Calculated properties

| compound | system | method | remark | log10 of the ZPE-corrected reverse rate constant in s⁻¹ at 125 °C | log10 of the ZPE-corrected reverse rate constant in s⁻¹ at 400 °C |
|---|---|---|---|---|---|
| near-interface C dangling bond with three Si neighbours in SiO2 on the polar 4H-SiC surfaces | 0.8 Å into the 4H-SiC from interface 2, the C face, (000-1), of 4H-SiC against SiO2, total charge 0, reaction: C-H + HCl → C-Cl + H2 | HSE06 + transition-state theory with a kT/h prefactor | one path at one site in one model; the products have a lower arrangement; not checked against measurements | -5.4 | 2.3 |
| single O vacancy in the near-interface region of an amorphous SiO2/(-201)-oriented β-Ga2O3 structure | 5.1 Å into the amorphous SiO2 from interface 1, total charge +1, reaction: Si-H-Si → Si-Si + H on a nearby anion | HISS + transition-state theory with a kT/h prefactor | one path at one site in one model; the products have a lower arrangement; not checked against measurements | -9.1 | 0.1 |